Calculated properties

formula & case & theory & d(C_ads–Ir_surf), shortest [Å] \\
\hline
C adatom on Ir(111) precovered with 3.9 CH per nm² & 1.03 nm² cell & rev-vdW-DF2 & 1.94 \\